DFT results

crystal & space group & theory & remark & ΔH_f [eV atom⁻¹] \\
\hline
HfMoN₂ & No. 187 & DFT-PBEsol & - & -1.1 \\
ordered Mg₀.₆Zn₀.₄Se & No. 139 & PBE+D3(BJ) & doubtful: it includes the strain energy of another functional's geometry & -0.9 \\